Simulation summary

Within r2SCAN+rVV10, C3H6CrN2O6 (No. 11) is found to have a shortest Cr nearest-neighbour distance of 1.561 Å and a longest Cr–neighbour distance in the first coordination sphere of 1.561 Å.